Simulation summary

According to r²SCAN, phosphorus incorporated on the selenium sublattice (site 2 of 4) in aluminum selenide (Al2Se3) [R3, no. 146] (1 out of 24) has a net spin moment of the cell of 0.998 μB and a largest spin moment on one atom of 0.075 μB.